DFT results

r2SCAN gives Ru2TaGe (I4/mmm) an average volume per atom of 14.7 Å^3/atom.
r2SCAN gives La2AgS4 (P21/c) an average volume per atom of 23.2 Å^3/atom.